DFT results

| Crystal | Space group | Method | Result |
|---|---|---|---|
| AgBaIrH6 | F-43m | PBEsol+D3(BJ)-ATM | conduction-band effective mass 0.60 m0 |
| Pt2GeO6 | C2/m | r2SCAN+rVV10 | E_form -0.98 eV atom⁻¹ |
| CoMn7 | Fm-3m | hybrid DFT (HSE06) | D(E) averaged from about 0.2 eV below to about 0.2 eV above EF 0.526 states/eV per atom; spin polarization near EF -57.38 %; maximum site-projected spin moment 4.249 μ_B |
| Cd2GeN4Si | I-4, #82 | B3PW91 | calculated energy band gap 2.90 eV |